DFT results

## tetragonal Si9C [I-4, no. 82], neutral interstitial H atom, 30-atom cell
HSE06 results
calculated largest gap near EF: 1.268 eV
calculated HOMO-LUMO gap: 0.000 eV

## orthorhombic ScCoP [Pnma, no. 62], neutral interstitial H atom, 24-atom cell
HSE06 results
density of states within about 0.4 eV of the Fermi energy: 0.431 states/eV per atom

## monoclinic Cu2CdSiS2Te2 [C2, no. 5], Cl substitutional on Te, 1 in 8
BEEF-vdW results
calculated largest gap near EF: 0.674 eV
calculated HOMO-LUMO gap: 0.000 eV

## tetragonal Ti4MoWCr6 [I4/mmm, no. 139]
MACE-MPA-0 (machine-learned potential) results
cell volume per atom: 14.1 Å³/atom

## tetragonal Ir3Si [I4/mcm, no. 140], Rh substitutional on Ir (13-fold site), 1 in 24
r²SCAN results
density of states within about 0.4 eV of the Fermi energy: 0.550 states/eV per atom

## monoclinic TiSnSe2Te2 [P2/m, no. 10], neutral Sn antisite on the Ti site, 24-atom cell
HSE06+D3(BJ) results
density of states within about 0.4 eV of the Fermi energy: 0.248 states/eV per atom

## (110) cubic MgScRhPd surface [F-43m, no. 216], 6.7 Å film
GGA-PBEsol results
specific surface energy: 1.53 J m⁻²

## (001) tetragonal SrSeO4 surface [I41/a, no. 88], 9.1 Å film
HSE03 results
remark: doubtful: it includes the strain energy of another functional's geometry
specific surface energy: 0.38 J m⁻²

## (10-10) rhombohedral Fe2PtNi surface [R-3m, no. 166], 6.0 Å film
GGA-PBEsol results
net spin moment: 1.71 μ_B/atom

## orthorhombic Ir4Rh3 [Fmmm, no. 69]
r²SCAN results
cell volume per atom: 14.0 Å³/atom

## TiIr3 [P63/mmc], (10-11) surface, 9.6 Å film
LDA results
E_vac − EF: 4.76 eV

## In6WO12 [R-3], N substituting for O (4-fold site), 4.17% N
r²SCAN results
net spin magnetisation per cell: 1 μB
maximum atom-resolved spin moment: 0.590 μB

## ZrPt4Hg3Au [Fmm2]
r2SCAN-L results
remark: doubtful: it includes the strain energy of another functional's geometry
heat of formation: -0.08 eV atom⁻¹

## (010) orthorhombic MnCr2TeO8 surface [Cmmm, no. 65], 9.6 Å film
r²SCAN results
remark: not the ground state
E_vac − EF: 6.41 eV

## tetragonal SrMgPdGe2 [I-4m2, no. 119], In substitutional on Pd, 1 in 5
HSE12 results
density of states within about 0.4 eV of the Fermi energy: 0.206 states/eV per atom

## MoNiAu2 [P4mm]
GGA-PBEsol results
remark: without LO-TO splitting
highest Γ-point phonon frequency: 256 cm^-1

## trigonal BaMg2P2O8 [P-3, no. 147]
GGA-PBEsol results
cell volume per atom: 15.3 Å³/atom

## tetragonal Ca4AgAu3Pb8 [I-42m, no. 121]
BEEF-vdW results
remark: doubtful: it includes the strain energy of another functional's geometry
energy relative to the composition-weighted average of CaAgPb2 and CaAuPb2 in their P4/nmm forms: 0.415 meV per atom

## orthorhombic SnGe6Si [Amm2, no. 38], neutral Ge antisite on the Si site, 32-atom cell, from the pure elements
HSE06 results
remark: doubtful: it includes the strain energy of another functional's geometry
defect formation energy: -0.06 eV

## SrMgPtGa2 [Imm2], (100) surface, 6.5 Å film
rev-vdW-DF2 results
E_vac − EF: 3.66 eV

## (100) tetragonal LaRh2B2N surface [I4/mmm, no. 139], 9.7 Å film
GGA-PBEsol results
E_vac − EF: 3.99 eV

## tetragonal HfAuAg [P4/mmm, no. 123]
GGA-PBEsol results
calculated VBM–CBM gap: 0.00 eV

## Hf6IrPt [Pm-3]
r²SCAN results
cell volume per atom: 19.2 Å³/atom

## (110) tetragonal Ca4FeO5 surface [I4/m, no. 87], 10.4 Å film
GGA-PBEsol results
remark: doubtful: the result may have an error that comes from the set-up or the analysis
maximum atom-resolved spin moment: 3.345 μB